Calculated properties

With r2SCAN meta-GGA, we obtain for Rh4CuAl5 (P4/mmm) a calculated bandgap energy of 0.00 eV.
Calculations on Cu6NbWTe8 (P-4m2) with DFT (PBEsol) yield a density of states N(E) averaged over approximately E_F ± 0.4 eV of 0.555 states/eV per atom.
With SG4, we obtain for a (100)-oriented surface of Pb3CdS4 (Imm2) (8.1 Å film) a CBM depth below vacuum of 3.16 eV.
Calculations on a (111)-oriented surface of selenium (Pm-3m) (16.1 Å film) with r2SCAN+D3(BJ)-ATM (remark: doubtful) yield a density of states N(E) averaged over approximately E_F ± 0.2 eV of 0.530 states/eV per atom.
Calculations on a neutral missing arsenic atom (v_As) (site 3 of 3) in Al6PAs5 (C2) (48-atom cell) with DFT-LDA (remark: doubtful: the moment doesn't fit the electron count, so bands are partly filled on this k-mesh) yield a total magnetic moment per cell of 0.886 μB and a highest spin magnetic moment among all atomic sites of 0.048 μB.
With GAM, we obtain for a (100)-oriented surface of YCuAs2 (I4/mmm) (7.7 Å film) a workfunction of 4.22 eV.
Calculations on a (010)-oriented surface of Ba2MgAl2As4 (C2/m) (8.1 Å film) with HSE06 hybrid DFT (remark: doubtful: it includes the strain energy of another functional's geometry) yield an E_surf of 0.82 J m⁻².
Calculations on Sc substituting for Ti in TiCu2Al4 (R3m) (1 in 4) with HISS yield a density of states N(E) averaged over approximately E_F ± 0.4 eV of 0.349 states/eV per atom.